Computed values

1. Sc8Se (P-62m, hexagonal), (10-10) face, Sc2Se-terminated, with Sc beneath: r²SCAN work function 3.30 eV